First-principles data

Formula, Symmetry, System, Functional, Remark, Result
Si-Si bond scission of Si(OH)₃-Si(OH)₃ by water in aqueous solution (silicon cluster model), -, "associative route in pure H₂O, 3 explicit waters in addition to the reactants", LC-ωPBE-D3(BJ)/SMD//B3LYP-D4, "this method missed its lab check; in ωB97M-V/SMD it lies below a neighboring minimum, so is no barrier from that side", Gibbs free energy of the first transition state (Si-O bond formation and 2 H transfers) relative to the separated reactants at 25 °C 82.2 kJ/mol
rhombohedral LaAlO₃, "R3̄c, #167", "cobalt atom occupying an aluminum lattice site, spin-polarized, total moment 2 μB at charge state 0 and 3 μB at charge state -1, not the lowest-energy structure but a metastable one at charge state 0", HISS, a lower electronic state was found; such values missed their lab check, "spectral width of the emission at T = 0 K (e⁻ capture, initial q = 0) 0.68 eV; spectral width of the emission at T = 0 K (h⁺ capture, initial q = -1) 0.63 eV"
cubic ordered Ga₀.₈₇₅Al₀.₁₂₅As, "F4̄3m, #216", "hafnium atom occupying a gallium lattice site, site 24g of an ordered alloy, 4 As neighbours, ⟨d⟩ = 2.46 Å", r2SCAN, -, "unpaired-spin count for q = +1 0.0; unpaired-spin count for q = 0 1; local magnetic moment on the Hf atom in charge state 0, within its PAW sphere 0.45 μ_B"
bare (110)-oriented molybdenum surface, -, "surface Mo atom (bonded to 10 Mo, and to I and Ti of the adsorbate; 0.1 Å above the adsorbate-free surface's top heavy atom; one of 2 alike) beside intact adsorbed TiI4, θ = 0.89 nm⁻²", r2SCAN+rVV10, "partly dissociated, with a bond stretched by over 18%; at best metastable, as a reacted form is lower", minimum bond distance r_min(Mo–Mo) 2.67 angstrom; longest Mo–Mo bond length 3.20 angstrom; molybdenum–iodine bond distance to the adsorbate 2.89 angstrom; molybdenum–titanium bond distance to the adsorbate 3.26 angstrom
a-InGaZnO₄ (cooling rate 3 K/ps), -, "O atom (bonded to 1 In and 2 Ga; 2.75 Å from the defect) at interstitial H (charge -1; as a hydroxyl; nearest metals Ga at 2.3 Å, Zn at 2.4 Å, Zn at 2.5 Å, Zn at 2.6 Å and In at 2.6 Å)", HSE06 on r2SCAN geometries, "such values missed their lab check; a learned potential made the glass; it may ionize in a larger cell; metals trap two of the electrons, and in HSE06 such forms are almost never as stable as charge +1", ¹⁷O quadrupole coupling C_Q (eQV_zz/h) 5.42 MHz
cubic ordered Mg₀.₁₂₅Zn₀.₈₇₅Se, "F4̄3m, #216", "oxygen interstitial, atomically ordered alloy", r2SCAN, -, "nearest-neighbour O–Se distance, charge state 0 1.84 angstrom; nearest-neighbour O–Mg distance, charge state -2 1.96 angstrom"
F adsorbed on Si-terminated IrSi(011), -, "axes b < a < c, the most weakly bound atom of an adsorbed layer of 5.1 F atoms/nm² (4 per cell), with the others left on the surface, most stable site", rev-vdW-DF2, -, F height above the topmost atoms of the clean surface 1.75 angstrom; shortest F–Si distance 1.62 angstrom; nearest-neighbor F–F distance between this atom and the rest of the layer 3.69 angstrom; net charge on fluorine (Bader partitioning) -0.82 e
reaction AlCpCl* → AlCl* + (Cp)* on Al/Ru-terminated RuAl(110), -, -, optB88-vdW//rev-vdW-DF2, "this method puts whole depositions too far uphill; an adsorbate's ring lies on the surface, and has nearly left its metal", "reaction energy relative to isolated adsorbed species, without coadsorbate interactions -0.27 eV"
cubic C, "Fd3̄m, #227", "magnesium-beryllium pair (Mg(C)–Be(C)), lowest-energy structure taken separately for each charge", r2SCAN, -, "(−1/−2) defect level above the top of the valence band 2.70 eV; pressure coefficient of the (-1/-2) transition level relative to the valence band maximum 3 meV/GPa; pressure coefficient of the (-1/-2) transition level relative to the conduction band, as depth below the CBM 2 meV/GPa"
Ir(CO) on Al/Ir-terminated IrAl(110) with 6.8 preadsorbed Al(CH₃) per nm², -, supercell area of 1.02 nm², rev-vdW-DF2, -, minimum bond length from adsorbed-species iridium to surface aluminum 2.52 angstrom; shortest Ir(adsorbate)–Ir(surface) bond length 2.96 angstrom; Ir–C bond length in the adsorbate 1.86 angstrom; C–O bond length in the adsorbate 1.17 angstrom
the gas-phase ligand exchange Ir(CH2CHCHCH2)Cp + AlCl3 → Ir(CH2CHCHCH2)Cl + AlCpCl2, -, -, ωB97X-D3(BJ), -, entropy of the singlet transition state for step 1 of 2 relative to the separated reactants at 298 K and 1 bar -177.8 J/(mol K); zero-point part of the activation enthalpy with respect to the separated reactants in step 1 of the 2-step singlet mechanism 0.5 kJ/mol
one Pb atom on free-standing monolayer 1T-HfS2 with one S vacancy in the upper face, -, where it lands from above, r2SCAN+rVV10, -, Bader partial charge of lead 0.40 e; distance of closest approach between Pb and S atoms 2.84 angstrom; distance of closest approach between Pb and Hf atoms 3.35 angstrom